Computed values

Calculations on HfMn6Si6 in P6/mmm with r2SCAN yield a Hf 5d projected DOS at the Fermi level (states/eV per Hf atom) of 0.29, a Mn 3d projected DOS at the Fermi level (states/eV per Mn atom) of 0.30 and a Si 3p projected DOS at the Fermi level (states/eV per Si atom) of 0.077. Calculations on Y2MgGa2 in #127 with r2SCAN yield an Y 4d projected DOS at the Fermi level (states/eV per Y atom) of 0.86, a Ga 4s projected DOS at the Fermi level (states/eV per Ga atom) of 0.015 and a Ga 4p projected DOS at the Fermi level (states/eV per Ga atom) of 0.44. With r²SCAN+U, we obtain for FeTi5(PO4)6 in #1 a shortest P–O distance of 1.49 Å, a shortest Ti–O distance of 1.86 Å and a shortest Fe–O distance of 2.00 Å. With HSE06, we obtain for NaBa2CuH6 in #225 a calculated min. direct gap of 1.69 eV and a calculated band gap with SOC of 1.69 eV. With r2SCAN, we obtain for NdZn5 in #191 a wavelength at the reflectance minimum of 490 nm and a minimum reflectance of the dip of 53 %. With r2SCAN, we obtain for K4Pa3UO12 in Im-3m an EFG tensor eigenvalue V_zz for K of -0.26 ×10²¹ V/m², a η_Q(K) of 0.00, a magnitude of the K quadrupole coupling constant of 0.378 MHz, a highest K NQR frequency of 0.189 MHz and an EFG tensor eigenvalue V_zz for U of 0.00 ×10²¹ V/m². With r2SCAN, we obtain for Mo3Rh3Pt2 in #47 an ε_2^inter(0.5 eV) of 134, an ε_2^inter(0.75 eV) of 118, an ε_2^inter(1 eV) of 83, an ε_2^inter(1.25 eV) of 61, an ε_2^inter(1.5 eV) of 56 and an ε_2^inter(2 eV) of 44. With r2SCAN, we obtain for CaLa2Sn5 in #63 a Ca 3d projected DOS at the Fermi level (states/eV per Ca atom) of 0.24, a La 5d projected DOS at the Fermi level (states/eV per La atom) of 0.56, a La 4f projected DOS at the Fermi level (states/eV per La atom) of 0.14, a Sn 5s projected DOS at the Fermi level (states/eV per Sn atom) of 0.051 and a Sn 5p projected DOS at the Fermi level (states/eV per Sn atom) of 0.32.